Crystal & Space group & Functional & Result \\
\hline
LaPd2Sn2 & C2/m & r²SCAN & average Bader volume per La atom 23.9 Å³; average Bader volume per Pd atom 21.9 Å³; average Bader volume per Sn atom 23.9 Å³ \\
C2H8CdCl3N & P2_1/c & r2SCAN+rVV10 & average Bader volume per N atom 10.3 Å³; average Bader volume per H atom 5.6 Å³; average Bader volume per Cd atom 15.9 Å³; average Bader volume per C atom 9.6 Å³; average Bader volume per Cl atom 30.7 Å³ \\
PdTi2Zr & P4/mmm & r²SCAN & Zr 4d PDOS at EF (states/eV/Zr atom) 0.51; Ti 3d PDOS at EF (states/eV/Ti atom) 1.24; Pd 4d PDOS at EF (states/eV/Pd atom) 0.20 \\
Ga3CuMg3Ge2 & P-62m & r²SCAN & energy width ΔE of the hyperbolic window 0.00 eV; absorptive part ε2 of the interband dielectric function averaged from 800 to 2500 nm 31 \\
TcRb2Cl4F2 & C2/m & HSE & calculated energy band gap 3.22 eV \\
Au5Ag2Ca4 & P2/m & r²SCAN & bare Drude plasma energy 4.76 eV; minimum unscreened ħω_p over polarizations 4.43 eV; lowest-energy plasmon 8.43 eV; plasmonic figure of merit −ε′/ε″ at 633 nm 0.68; solar absorptance of an opaque sample 36 %; daylight transmission at 10 nm thickness 39 % \\
CrSrLiF6 & P312 & r2SCAN+U shifted to the HSE06 gap & photon energy at which the direct absorption coefficient reaches 1 μm⁻¹ 6.10 eV; calculated excess of the optical onset over the energy gap 0.13 eV; photon energy at which the direct absorption coefficient reaches 10 μm⁻¹ 8.61 eV; absorption coefficient at 589 nm from direct transitions 0.00 per μm; maximum theoretical PV efficiency for a 0.5-micrometer-thick absorber (direct absorption only) 0.0 % \\
Ti9Ta4Al11 & Cmmm & r²SCAN & spontaneous magnetization 0.067 T; spin polarisation P(EF) 8 % \\